crystal, symmetry, theory, result
Fe3TiV2(PO4)6, P1, r2SCAN+U, mean Bader basin volume (Fe) 7.5 Å³; mean Bader basin volume (Ti) 6.8 Å³; mean Bader basin volume (V) 10.2 Å³; mean Bader basin volume (P) 2.8 Å³; mean Bader basin volume (O) 15.0 Å³
Pd2Pt2P, Ccc2, r2SCAN, unscreened plasma energy of free electrons 3.22 eV; least unscreened plasma energy over polarisations 2.50 eV; lowest plasmon 22.46 eV; plasmonic quality −ε1/ε2 at 633 nm 0.28; sunlight absorbed by an opaque piece 40 %; daylight through a 10 nm film 26 %